Calculated properties

bare Ru(0001), C atom (bonded to 2 H and C, and to 2 Ru of the surface) of intact adsorbed (2,4-dimethylpentadienyl)(ethylcyclopentadienyl)ruthenium, coverage 0.99 per nm²; RPBE ΔSCF on r2SCAN+rVV10 geometries (remark: its lab check passed, but had no case like this; partly dissociated, with a bond stretched by over 18%); Fermi-referenced C 1s XPS binding energy calibrated to a single measured peak 284.36 eV
OH-terminated m-HfO<sub>2</sub>(-111) (terminal OH: 2.3 nm⁻², bridging OH: 2.3 nm⁻²), C atom (in CH3O3S; bonded to 3 H and S) of reacted MeSO3H (split into CH3O3S (on Hf) and H (on O)), coverage = 0.76/nm2; PBEsol ΔSCF on r2SCAN+rVV10 geometries (remark: its lab check passed, but had no case like this; other products may be lower); C 1s XPS peak position on a binding-energy scale zeroed at the adsorbate-free surface's vacuum level and calibrated with one measured line 290.63 eV
Mo(110) slab with a p(2×1) array of O adatoms in threefold-coordinated hollows (½ monolayer), C atom (bonded to O and Ru, and to 3 Mo of the surface) of intact adsorbed tricarbonyl(2,3-dimethylbutadiene)ruthenium, coverage = 0.89/nm2; RPBE ΔSCF on r2SCAN+rVV10 geometries (remark: its lab check passed, but had no case like this; at best metastable, as a reacted form is lower); Fermi-referenced C 1s XPS binding energy calibrated to a single measured peak 284.65 eV
hydroxylated α-Al2O3(0001), with 15.3 bridging OH per nm², C atom (bonded to H, O and 2 C) of intact adsorbed AlMe2(OiPr), coverage 0.73 per nm²; HSE06 ΔSCF on r2SCAN+rVV10 geometries (remark: its lab check passed, but had no case like this); C 1s XPS peak position on a binding-energy scale zeroed at the adsorbate-free surface's vacuum level and calibrated with one measured line 290.54 eV
bare TiSi<sub>2</sub> (001) substrate (C54 phase), C atom (bonded to 2 H, N and C; one of 4 alike) of intact adsorbed SiH2(NEt2)2, coverage = 0.64/nm2; r2SCAN ΔSCF on r2SCAN+rVV10 geometries (remark: its lab check passed, but had no case like this; the thin slab distorts; the surface is metastable, as it has a lower form; partly dissociated, with a bond stretched by over 18%); Fermi-referenced C 1s XPS binding energy calibrated to a single measured peak 285.60 eV
clean (110) surface of RuAl, C atom (in C4H9S; bonded to 3 H and C) of reacted BuSH (split into C4H9S (on Ru) and H (on Ru)), coverage = 1.00/nm2; RPBE ΔSCF on r2SCAN+rVV10 geometries (remark: its lab check passed, but had no case like this; other products may be lower); Fermi-referenced C 1s XPS binding energy calibrated to a single measured peak 284.67 eV
hydroxylated α-cristobalite SiO<sub>2</sub>(101) (single silanols, 4.9 OH/nm²), C atom (in C6H19AlHfN3O2; bonded to 3 H and N; one of 6 alike) of the adsorbed product of the step Al-O-H* + Hf(NMe2)4 → Al-O-Hf(NMe2)3* + HNMe2 (earlier: AlMe3 monomer binds at O-H and loses Me as CH4, then H2O replaces the grafted group's Me with OH, releasing CH4 (twice)), coverage = 0.61/nm2; HSE06 ΔSCF on r2SCAN+rVV10 geometries (remark: its lab check passed, but had no case like this; the product may have lower forms); C 1s XPS peak position on a binding-energy scale zeroed at the adsorbate-free surface's vacuum level and calibrated with one measured line 290.90 eV
pristine W(110), C atom (in C5H5Ru; bonded to H, 2 C and Ru; one of 5 alike) of the adsorbed product of the step RuCp2 → Ru(C5H5)* + C5H5*, coverage = 0.88/nm2; RPBE ΔSCF on r2SCAN+rVV10 geometries (remark: its lab check passed, but had no case like this; the product may have lower forms); Fermi-referenced C 1s XPS binding energy calibrated to a single measured peak 284.32 eV